- AgCl3Cs (I4/mmm), r²SCAN geometry: r²SCAN+SOC + Boltzmann transport with a constant relaxation time (remark: the same calculation in r2SCAN missed its lab check on Hall coefficients for a constant mean free path; without dispersion, so weakly bound layers or chains may lie too far apart; the mean Hall coefficient's sign depends on the scattering that is assumed; so anisotropic that a polycrystal's value can lie far from the mean) weak-field ordinary Hall coefficient at 295 K with the magnetic field along the a axis 27.2 ×10⁻¹⁰ m³/C, low-field ordinary R_H (295 K, H ∥ c) -30.4 ×10⁻¹⁰ m³/C, direction-averaged ordinary low-field Hall coefficient R_H at 295 K (negative for electrons) 7.98 ×10⁻¹⁰ m³/C
- CuSe (Cmcm), crystal structure from r²SCAN, cell edges a, b, c in order of increasing length: r²SCAN + Boltzmann transport with a constant mean free path (remark: this method missed its lab check; a component's sign depends on the scattering that is assumed; so anisotropic that a polycrystal's value can lie far from the mean) weak-field ordinary Hall coefficient at 295 K with the magnetic field along the a axis 1.37 ×10⁻¹⁰ m³/C, low-field Hall coefficient R_0 for H ∥ b at T = 295 K 7.90 ×10⁻¹⁰ m³/C, low-field ordinary R_H (295 K, H ∥ c) 7.67 ×10⁻¹⁰ m³/C, direction-averaged ordinary low-field Hall coefficient R_H at 295 K (negative for electrons) 5.65 ×10⁻¹⁰ m³/C
- GaHf5Sn3 (P63/mcm), r²SCAN geometry: r²SCAN + Boltzmann transport with a constant mean free path (remark: this method missed its lab check; the bands' parts of the mean Hall coefficient nearly cancel, so unequal scattering could change even its sign; so anisotropic that a polycrystal's value can lie far from the mean) weak-field ordinary Hall coefficient at 295 K with the magnetic field along the a axis -0.072 ×10⁻¹⁰ m³/C, low-field ordinary R_H (295 K, H ∥ c) -4.09 ×10⁻¹⁰ m³/C, direction-averaged ordinary low-field Hall coefficient R_H at 295 K (negative for electrons) -1.41 ×10⁻¹⁰ m³/C
- hcp Re (P63/mmc), r²SCAN geometry: HSE06 + Boltzmann transport with a constant mean free path (remark: the same calculation in r2SCAN missed its lab check; the lattice has imaginary phonons at 295 K in one or more functionals) weak-field ordinary Hall coefficient at 295 K with the magnetic field along the a axis 0.116 ×10⁻¹⁰ m³/C, low-field ordinary R_H (295 K, H ∥ c) 1.09 ×10⁻¹⁰ m³/C, direction-averaged ordinary low-field Hall coefficient R_H at 295 K (negative for electrons) 0.440 ×10⁻¹⁰ m³/C
- BSc3Tl (Pm-3m), r²SCAN geometry: r²SCAN + Boltzmann transport with a constant relaxation time (remark: this method missed its lab check on Hall coefficients for a constant mean free path) ordinary Hall effect (OHE) coefficient at 295 K (weak field, negative for electrons) 9.03 ×10⁻¹⁰ m³/C
- InPd2Y2 (P4/mbm), r²SCAN geometry: r²SCAN+SOC + Boltzmann transport with a constant mean free path (remark: the same calculation in r2SCAN missed its lab check; a component's sign depends on the scattering that is assumed) weak-field ordinary Hall coefficient at 295 K with the magnetic field along the a axis 2.18 ×10⁻¹⁰ m³/C, low-field ordinary R_H (295 K, H ∥ c) -6.50 ×10⁻¹⁰ m³/C, direction-averaged ordinary low-field Hall coefficient R_H at 295 K (negative for electrons) -0.713 ×10⁻¹⁰ m³/C
- Bi5Cu4S10 (C2/m), r2SCAN-optimized geometry with lattice parameters b < c < a: HSE06 + Boltzmann transport with a constant mean free path (remark: the same calculation in r2SCAN missed its lab check; a component's sign depends on the scattering that is assumed; so anisotropic that a polycrystal's value can lie far from the mean) direction-averaged ordinary low-field Hall coefficient R_H at 295 K (negative for electrons) 24.7 ×10⁻¹⁰ m³/C
- PdSn3 (Cmce), r2SCAN-optimized geometry with lattice parameters b < c < a: r²SCAN+SOC + Boltzmann transport with a constant mean free path (remark: the same calculation in r2SCAN missed its lab check) weak-field ordinary Hall coefficient at 295 K with the magnetic field along the a axis -4.85 ×10⁻¹⁰ m³/C, low-field Hall coefficient R_0 for H ∥ b at T = 295 K 2.78 ×10⁻¹⁰ m³/C, low-field ordinary R_H (295 K, H ∥ c) -1.81 ×10⁻¹⁰ m³/C, direction-averaged ordinary low-field Hall coefficient R_H at 295 K (negative for electrons) -1.29 ×10⁻¹⁰ m³/C
- RuB2-type B2Os, after r2SCAN structural relaxation, unit cell with a < c < b: r²SCAN+SOC + Boltzmann transport with a constant mean free path (remark: the same calculation in r2SCAN missed its lab check; the mean Hall coefficient's sign depends on the scattering that is assumed) weak-field ordinary Hall coefficient at 295 K with the magnetic field along the a axis -0.383 ×10⁻¹⁰ m³/C, low-field Hall coefficient R_0 for H ∥ b at T = 295 K -3.24 ×10⁻¹⁰ m³/C, low-field ordinary R_H (295 K, H ∥ c) 2.17 ×10⁻¹⁰ m³/C, direction-averaged ordinary low-field Hall coefficient R_H at 295 K (negative for electrons) -0.484 ×10⁻¹⁰ m³/C
- La3Pt4Zn4 (Immm), crystal structure from r²SCAN, cell edges a, b, c in order of increasing length: LAK + Boltzmann transport with a constant relaxation time (remark: the same calculation in r2SCAN missed its lab check on Hall coefficients for a constant mean free path; the mean Hall coefficient's sign depends on the scattering that is assumed; so anisotropic that a polycrystal's value can lie far from the mean) weak-field ordinary Hall coefficient at 295 K with the magnetic field along the a axis 5.88 ×10⁻¹⁰ m³/C, low-field Hall coefficient R_0 for H ∥ b at T = 295 K -0.967 ×10⁻¹⁰ m³/C, low-field ordinary R_H (295 K, H ∥ c) -0.404 ×10⁻¹⁰ m³/C, direction-averaged ordinary low-field Hall coefficient R_H at 295 K (negative for electrons) 1.50 ×10⁻¹⁰ m³/C
- Au2Ca2Pb (P4/mbm), r²SCAN geometry: r²SCAN+SOC + Boltzmann transport with a constant relaxation time (remark: the same calculation in r2SCAN missed its lab check on Hall coefficients for a constant mean free path; the mean Hall coefficient's sign depends on the scattering that is assumed) weak-field ordinary Hall coefficient at 295 K with the magnetic field along the a axis 1.17 ×10⁻¹⁰ m³/C, low-field ordinary R_H (295 K, H ∥ c) 4.99 ×10⁻¹⁰ m³/C, direction-averaged ordinary low-field Hall coefficient R_H at 295 K (negative for electrons) 2.44 ×10⁻¹⁰ m³/C
- AuY (Cmcm), after r2SCAN structural relaxation, unit cell with a < c < b: r²SCAN+SOC + Boltzmann transport with a constant mean free path (remark: the same calculation in r2SCAN missed its lab check; the mean Hall coefficient's sign depends on the scattering that is assumed) weak-field ordinary Hall coefficient at 295 K with the magnetic field along the a axis -2.00 ×10⁻¹⁰ m³/C, low-field Hall coefficient R_0 for H ∥ b at T = 295 K 1.62 ×10⁻¹⁰ m³/C, low-field ordinary R_H (295 K, H ∥ c) 1.02 ×10⁻¹⁰ m³/C, direction-averaged ordinary low-field Hall coefficient R_H at 295 K (negative for electrons) 0.211 ×10⁻¹⁰ m³/C
- La2InGe2 (P4/mbm), r2SCAN structure: LAK + Boltzmann transport with a constant relaxation time (remark: the same calculation in r2SCAN missed its lab check on Hall coefficients for a constant mean free path; the mean Hall coefficient's sign depends on the scattering that is assumed; so anisotropic that a polycrystal's value can lie far from the mean) weak-field ordinary Hall coefficient at 295 K with the magnetic field along the a axis -2.19 ×10⁻¹⁰ m³/C, low-field ordinary R_H (295 K, H ∥ c) 3.88 ×10⁻¹⁰ m³/C, direction-averaged ordinary low-field Hall coefficient R_H at 295 K (negative for electrons) -0.166 ×10⁻¹⁰ m³/C
- Au4In6Rb (P-6m2), r²SCAN geometry: HSE06 + Boltzmann transport with a constant relaxation time (remark: the same calculation in r2SCAN missed its lab check on Hall coefficients for a constant mean free path) weak-field ordinary Hall coefficient at 295 K with the magnetic field along the a axis 1.49 ×10⁻¹⁰ m³/C, low-field ordinary R_H (295 K, H ∥ c) 6.44 ×10⁻¹⁰ m³/C, direction-averaged ordinary low-field Hall coefficient R_H at 295 K (negative for electrons) 3.14 ×10⁻¹⁰ m³/C
- La3Ir2 (R-3), r2SCAN structure: r²SCAN+SOC + Boltzmann transport with a constant relaxation time (remark: the same calculation in r2SCAN missed its lab check on Hall coefficients for a constant mean free path; the structure isn't fully relaxed) weak-field ordinary Hall coefficient at 295 K with the magnetic field along the a axis 3.14 ×10⁻¹⁰ m³/C, low-field ordinary R_H (295 K, H ∥ c) -12.4 ×10⁻¹⁰ m³/C, direction-averaged ordinary low-field Hall coefficient R_H at 295 K (negative for electrons) -2.04 ×10⁻¹⁰ m³/C
- Hf3P2 (Pnma), r2SCAN structure, axes b < c < a: PBEsol + Boltzmann transport with a constant relaxation time (remark: the same calculation in r2SCAN missed its lab check on Hall coefficients for a constant mean free path) weak-field ordinary Hall coefficient at 295 K with the magnetic field along the a axis -9.92 ×10⁻¹⁰ m³/C, low-field Hall coefficient R_0 for H ∥ b at T = 295 K -28.3 ×10⁻¹⁰ m³/C, low-field ordinary R_H (295 K, H ∥ c) 2.62 ×10⁻¹⁰ m³/C, direction-averaged ordinary low-field Hall coefficient R_H at 295 K (negative for electrons) -11.9 ×10⁻¹⁰ m³/C
- Zr3Ga5 (Cmcm), r2SCAN structure, axes b < a < c: PBEsol + Boltzmann transport with a constant relaxation time (remark: the same calculation in r2SCAN missed its lab check on Hall coefficients for a constant mean free path) weak-field ordinary Hall coefficient at 295 K with the magnetic field along the a axis 6.39 ×10⁻¹⁰ m³/C, low-field Hall coefficient R_0 for H ∥ b at T = 295 K 3.92 ×10⁻¹⁰ m³/C, low-field ordinary R_H (295 K, H ∥ c) 4.13 ×10⁻¹⁰ m³/C, direction-averaged ordinary low-field Hall coefficient R_H at 295 K (negative for electrons) 4.81 ×10⁻¹⁰ m³/C
- Hg (R-3m), r²SCAN geometry: r²SCAN + Boltzmann transport with a constant relaxation time (remark: this method missed its lab check on Hall coefficients for a constant mean free path; the lattice has imaginary phonons at 295 K in one or more functionals) weak-field ordinary Hall coefficient at 295 K with the magnetic field along the a axis -0.758 ×10⁻¹⁰ m³/C, low-field ordinary R_H (295 K, H ∥ c) -0.609 ×10⁻¹⁰ m³/C, direction-averaged ordinary low-field Hall coefficient R_H at 295 K (negative for electrons) -0.709 ×10⁻¹⁰ m³/C
- Ir3ScSi7 (R-3c), r²SCAN geometry: HSE06 + Boltzmann transport with a constant relaxation time (remark: the same calculation in r2SCAN missed its lab check on Hall coefficients for a constant mean free path; its Fermi surface is small, so slight doping could change this greatly; the mean Hall coefficient's sign depends on the scattering that is assumed) weak-field ordinary Hall coefficient at 295 K with the magnetic field along the a axis 2450 ×10⁻¹⁰ m³/C, low-field ordinary R_H (295 K, H ∥ c) 880 ×10⁻¹⁰ m³/C, direction-averaged ordinary low-field Hall coefficient R_H at 295 K (negative for electrons) 1930 ×10⁻¹⁰ m³/C
- SrRu2Ge2 (I4/mmm), r2SCAN structure: r²SCAN + Boltzmann transport with a constant mean free path (remark: this method missed its lab check; the mean Hall coefficient's sign depends on the scattering that is assumed) weak-field ordinary Hall coefficient at 295 K with the magnetic field along the a axis -9.21 ×10⁻¹⁰ m³/C, low-field ordinary R_H (295 K, H ∥ c) 6.91 ×10⁻¹⁰ m³/C, direction-averaged ordinary low-field Hall coefficient R_H at 295 K (negative for electrons) -3.84 ×10⁻¹⁰ m³/C
- Cr3Si-type Mo3Si, r²SCAN geometry: PBEsol + Boltzmann transport with a constant mean free path (remark: the same calculation in r2SCAN missed its lab check; the mean Hall coefficient's sign depends on the scattering that is assumed) ordinary Hall effect (OHE) coefficient at 295 K (weak field, negative for electrons) -0.487 ×10⁻¹⁰ m³/C
- Au2Sn2Sr (P4/nmm), r²SCAN geometry: PBEsol + Boltzmann transport with a constant mean free path (remark: the same calculation in r2SCAN missed its lab check) weak-field ordinary Hall coefficient at 295 K with the magnetic field along the a axis 4.81 ×10⁻¹⁰ m³/C, low-field ordinary R_H (295 K, H ∥ c) -1.64 ×10⁻¹⁰ m³/C, direction-averaged ordinary low-field Hall coefficient R_H at 295 K (negative for electrons) 2.66 ×10⁻¹⁰ m³/C
- skutterudite NiSb3, r²SCAN geometry: HSE06 + Boltzmann transport with a constant mean free path (remark: the same calculation in r2SCAN missed its lab check) ordinary Hall effect (OHE) coefficient at 295 K (weak field, negative for electrons) -7.75 ×10⁻¹⁰ m³/C
- fluorite-type CoSi2 (Fm-3m): RPBE + Boltzmann transport with electron-phonon scattering (remark: the same calculation in r2SCAN missed its lab check on Hall coefficients for a constant mean free path) ordinary Hall effect (OHE) coefficient at 295 K (weak field, negative for electrons) 2.24 ×10⁻¹⁰ m³/C, Hall mobility limited by electron-phonon scattering at T = 295 K 21 cm2/V·s
- Sc5Sn3 (P63/mcm), r²SCAN geometry: LAK + Boltzmann transport with a constant mean free path (remark: the same calculation in r2SCAN missed its lab check; a component's sign depends on the scattering that is assumed) weak-field ordinary Hall coefficient at 295 K with the magnetic field along the a axis -4.64 ×10⁻¹⁰ m³/C, low-field ordinary R_H (295 K, H ∥ c) -7.71 ×10⁻¹⁰ m³/C, direction-averaged ordinary low-field Hall coefficient R_H at 295 K (negative for electrons) -5.66 ×10⁻¹⁰ m³/C
- MgTlY (P-62m), r²SCAN geometry: r²SCAN+SOC + Boltzmann transport with a constant mean free path (remark: the same calculation in r2SCAN missed its lab check; the mean Hall coefficient's sign depends on the scattering that is assumed; so anisotropic that a polycrystal's value can lie far from the mean) weak-field ordinary Hall coefficient at 295 K with the magnetic field along the a axis -125 ×10⁻¹⁰ m³/C, low-field ordinary R_H (295 K, H ∥ c) 75.2 ×10⁻¹⁰ m³/C, direction-averaged ordinary low-field Hall coefficient R_H at 295 K (negative for electrons) -58.4 ×10⁻¹⁰ m³/C
- YPdGe (Imm2), r2SCAN structure, axes a < c < b: r²SCAN + Boltzmann transport with a constant relaxation time (remark: this method missed its lab check on Hall coefficients for a constant mean free path; so anisotropic that a polycrystal's value can lie far from the mean) weak-field ordinary Hall coefficient at 295 K with the magnetic field along the a axis 6.08 ×10⁻¹⁰ m³/C, low-field Hall coefficient R_0 for H ∥ b at T = 295 K 14.6 ×10⁻¹⁰ m³/C, low-field ordinary R_H (295 K, H ∥ c) 10.6 ×10⁻¹⁰ m³/C, direction-averaged ordinary low-field Hall coefficient R_H at 295 K (negative for electrons) 10.4 ×10⁻¹⁰ m³/C
- N5Ta4 (I4/m), r²SCAN geometry: HSE06 + Boltzmann transport with a constant relaxation time (remark: the same calculation in r2SCAN missed its lab check on Hall coefficients for a constant mean free path; so anisotropic that a polycrystal's value can lie far from the mean) weak-field ordinary Hall coefficient at 295 K with the magnetic field along the a axis -1.27 ×10⁻¹⁰ m³/C, low-field ordinary R_H (295 K, H ∥ c) -9.81 ×10⁻¹⁰ m³/C, direction-averaged ordinary low-field Hall coefficient R_H at 295 K (negative for electrons) -4.12 ×10⁻¹⁰ m³/C
- CrB-type BTa, relaxed using the r2SCAN functional, c the shortest axis and b the longest: r²SCAN+SOC + Boltzmann transport with a constant relaxation time (remark: the same calculation in r2SCAN missed its lab check on Hall coefficients for a constant mean free path) weak-field ordinary Hall coefficient at 295 K with the magnetic field along the a axis -6.06 ×10⁻¹⁰ m³/C, low-field Hall coefficient R_0 for H ∥ b at T = 295 K -3.40 ×10⁻¹⁰ m³/C, low-field ordinary R_H (295 K, H ∥ c) -11.4 ×10⁻¹⁰ m³/C, direction-averaged ordinary low-field Hall coefficient R_H at 295 K (negative for electrons) -6.95 ×10⁻¹⁰ m³/C
- Cu2HfIn (Fm-3m), r²SCAN geometry: PBEsol + Boltzmann transport with a constant mean free path (remark: the same calculation in r2SCAN missed its lab check) ordinary Hall effect (OHE) coefficient at 295 K (weak field, negative for electrons) -2.60 ×10⁻¹⁰ m³/C
- cubic AuBiCa, r²SCAN geometry: PBEsol + Boltzmann transport with a constant relaxation time (remark: the same calculation in r2SCAN missed its lab check on Hall coefficients for a constant mean free path; without dispersion, so weakly bound layers or chains may lie too far apart) ordinary Hall effect (OHE) coefficient at 295 K (weak field, negative for electrons) -38.1 ×10⁻¹⁰ m³/C
- LuAuAl (P-62m), r2SCAN structure: HSE06 + Boltzmann transport with a constant mean free path (remark: the same calculation in r2SCAN missed its lab check; so anisotropic that a polycrystal's value can lie far from the mean) weak-field ordinary Hall coefficient at 295 K with the magnetic field along the a axis 1.92 ×10⁻¹⁰ m³/C, low-field ordinary R_H (295 K, H ∥ c) 9.93 ×10⁻¹⁰ m³/C, direction-averaged ordinary low-field Hall coefficient R_H at 295 K (negative for electrons) 4.59 ×10⁻¹⁰ m³/C